First-principles data

Formula; Theory; Remark; Thermal ionisation energy of the acceptor [eV]
10^19 cm⁻³ P-doped CuGaSe2 from growth at 800 °C, Cu share 1 and anion share 1; r²SCAN; -; 0.0408
Cu2O, doped with 10^19.9 cm⁻³ Mg, grown at 700 °C with anion share 0.6 and 10^−2 bar of hydrogen, annealed at 600 °C; r²SCAN; hydrogen from H2 or its compound with the anion, whichever gives it the lower chemical potential; 0.145